Simulation summary

1. hafnium orthosilicate (space group I41/amd, no. 141), Ti_{Hf}-P_{Si} complex: DFT-HSE06 (remark: P_Si–Ti_Hf(-5) may not be converged) metastable transition level above valence band (-4/-5) 6.77 eV, metastable transition level below conduction band (-4/-5) 0.47 eV
2. monoclinic HfO2 (space group P21/c), Mg on Hf's site next to Si on Hf's site: DFT-r2SCAN metastable transition level above valence band (-1/-2) 0.69 eV
3. zinc-blende GaP (space group F-43m), S on P's site next to S on P's site: DFT-HSE06 (remark: the host may rearrange around S_P–S_P(0)) metastable transition level above valence band (+1/0) 1.38 eV, metastable transition level below conduction band (+1/0) 0.86 eV
4. ordered Hf0.5Zr0.5O2 (space group Pc, no. 7), W_{Hf}-Sr_{Hf} complex, ordered alloy structure: DFT-r2SCAN (remark: the host may rearrange around Sr_Hf–W_Hf(+2)) metastable transition level above valence band (+2/+1) 0.16 eV